First-principles data

1. Al2HfIr in Cmcm: PET-OMat-S (machine-learned potential) G_Hill 63.86 GPa, Young's modulus (Voigt–Reuss–Hill average) 167.1 GPa, VRH Poisson's ratio 0.308, aggregate compressional wave velocity VP 4.712 km/s, vt (polycrystal) 2.480 km/s, elastic-constant Debye temperature TD 321.2 K
2. Ba4Bi3KO in I4/mcm, V_O[0], supercell of 36 atoms: r²SCAN+rVV10 total spin moment per cell 0.000 μB, maximum local spin moment 0.068 μB
3. Al3FeMnPt in I4/mmm: PBEsol density 8.509 g/cm³, ⟨dNN⟩ 2.511 Å, lattice parameter along the a axis 4.182 Å, lattice parameter c 17.26 Å, mean Fe–neighbor distance (14 nearest neighbors) 2.674 Å, mean Mn–neighbor distance (14 nearest neighbors) 2.675 Å
4. L12 AlFe3: HSE03 electronic density of states near the Fermi level (within about 0.4 eV) 0.512 states/eV per atom, spin polarisation of the electronic states near the Fermi level -45.71 %, maximum local spin moment 2.997 μB; vs measured: AlFe3 (Fm-3m): ordered moment 2.14 μB (for Fe, Fe I site)
5. V3Si in Fm-3m: PBEsol lattice parameter along the a axis 5.862 Å, density 5.965 g/cm³, ⟨dNN⟩ 2.538 Å, mean V–neighbor distance (8 nearest neighbors) 2.538 Å; vs measured: V3Si (Pm-3n): density 5.706 g/cm³ (X-ray)
6. Au3Pt in Pmmm, (1 1 0) surface, 4.6 Å thick: r²SCAN+SOC electronic density of states near the Fermi level (within about 0.2 eV) 0.590 states/eV per atom
7. Br2IZr in Cmcm: vdW-DF2 (remark: doubtful: the cell's symmetry or starting geometry may have kept it from a lower structure) calculated VBM–CBM gap 0.00 eV
8. CoPtCu4Al in Pm: PBEsol mean Pt–neighbor distance (12 nearest neighbors) 2.619 Å, mean Co–neighbor distance (12 nearest neighbors) 2.613 Å
9. InSiTe3 in P-31m, free-standing 2D crystal, number of layers: 3: rev-vdW-DF2 hole effective mass (harmonic mean over directions) 0.289 m_e
10. As4GaIn3 in Pmm2, Pb_In (site 2 of 2), 1 in every 12 substituted: r²SCAN-L calculated energy gap between occupied and unoccupied states 0.000 eV
11. Rh4SbZn3 in I4/mmm, (1 0 0) surface, 10.8 Å thick: LDA (remark: doubtful: it includes the strain energy of another functional's geometry) surface energy 2.02 J/m²
12. Cd2HgO3 in R-3m, (10-10) surface, 5.9 Å film: HLE17 IP 6.34 eV